Calculated properties

formula	symmetry	system	functional	remark	result
L12 Ni3Ge	Pm-3m, no. 221	(311) facet, film thickness 4.3 Å	r²SCAN	-	mean nearest-neighbour (NN) spacing 2.340 Å; slab thickness d between the centres of the outermost atoms 3.369 Å; minimum distance between any two atoms 2.316 Å
GaRu2V	Fm-3m, no. 225	neutral Ru_Ga, 32-atom simulation cell, with respect to the elemental phases	HSE	doubtful: it includes the strain energy of another functional's geometry	defect formation energy 3.79 eV
niobium diselenide	P6_3/mmc, no. 194	Cu_Nb (site 2 of 2), 1 of 12 replaced	rVV10	-	D(E) averaged from about 0.4 eV below to about 0.4 eV above EF 0.681 states/eV per atom
RuNb3	Immm, no. 71	-	PET-OMat-S (machine-learned potential)	-	average volume per atom 17.1 Å3/atom
MoWS2Se2	C2/m, no. 12	-	SevenNet-l3i5+D3(BJ) (machine-learned potential)	-	incompressibility 59 GPa
GaIn3Tl4C6	Pm, no. 6	-	OFR2	doubtful: it includes the strain energy of another functional's geometry	ΔE_mix vs. Pm In3Ga5C6 and Pm Tl5In3C6 24.90 meV atom⁻¹
AgY2Mg	Fm-3m, no. 225	neutral Mg_Ag, 32-atom simulation cell, with respect to the elemental phases	GGA-PBEsol	-	defect formation energy 0.26 eV
AlMn2O6	P-31m, no. 162	(10-10) facet, film thickness 12.2 Å	r²SCAN	-	mean nearest-neighbour (NN) spacing 1.809 Å; slab thickness d between the centres of the outermost atoms 11.15 Å; minimum distance between any two atoms 1.730 Å
BiSb2Te4	R-3m, no. 166	freestanding sheet, 1 monolayer	r2SCAN+D3(BJ)	-	heat of formation -0.04 eV per atom
CuAg2Mg	-	(110)-oriented film, ~11 Å thick, outermost Ag replaced by Li	GGA-PBEsol	-	mean nearest-neighbour (NN) spacing 2.670 Å; distance between the outermost atomic planes 9.636 Å; dNN between a substituted site and the rest of the film 2.715 Å
Sr2CaO3	P-3m1	(10-10) surface, 6.1 Å film	optB86b-vdW	-	ionisation energy 3.56 eV
MoY3C3	Cmcm, no. 63	neutral Mo_Y (site 1 of 2), 28-atom simulation cell, with respect to the elemental phases	r2SCAN+rVV10	-	defect formation energy 1.52 eV
Sc4GeCBi	P2_1/m, no. 11	Cd_Bi, 1 of 4 replaced	r²SCAN	-	substitution energy E_sub 1.21 eV
Ta3TiC2Sn2	P3m1	-	r²SCAN	-	a-axis lattice constant 3.239 Å; cell length c 13.64 Å
Nb4TaZrN6	P3m1, no. 156	Sb_Nb (site 4 of 4), 1 of 16 replaced	r²SCAN	-	substitution energy E_sub 6.75 eV
Ni5Ru	Pmmn, no. 59	(010) facet, film thickness 7.5 Å	GGA-PBEsol	-	work function Φ 4.96 eV
Ti3RhZn2	P4mm	Li substituting for Zn (next to 1 Rh, 9 Ti and 4 Zn), 1 in 8	GGA-PBEsol	-	substitution energy E_sub 1.22 eV
PdRuYLa	F-43m, no. 216	(110) facet, film thickness 9.9 Å	MACE-MPA-0 (machine-learned potential)	-	surface energy 0.83 J/m²
Sn2InTe4	I-42d, no. 122	(110) facet, film thickness 7.4 Å	WC	doubtful: it includes the strain energy of another functional's geometry	surface energy 0.34 J/m²
Cu3Ag7	P4/mmm, no. 123	(101) facet, film thickness 8.4 Å	GGA-PBEsol	-	surface energy 1.38 J/m²
cadmium indate	I4_1/amd, no. 141	Ni_Cd, 1 of 4 replaced	r2SCAN+rVV10	doubtful: the run may have ended in a false, metastable or unconverged electronic or spin state	substitution energy E_sub 1.96 eV
Cd2PbTe3	Cm, no. 8	neutral V_Te (site 2 of 6), 36-atom host supercell	mTASK	-	computed largest spacing between adjacent energy levels near the Fermi level 1.893 eV; computed gap between the highest occupied and lowest unoccupied levels 1.893 eV
V4NbZr	F-43m, no. 216	Ta_V, 1 of 16 replaced	r2SCAN+rVV10	-	D(E) averaged from about 0.4 eV below to about 0.4 eV above EF 1.539 states/eV per atom
MnCaCl6	-	neutral V_Ca in a sheet, 32-atom host supercell	r²SCAN	doubtful: the cell isn't fully relaxed	total spin moment ms of the cell 12 Bohr magnetons; maximum site-projected spin moment 3.004 Bohr magnetons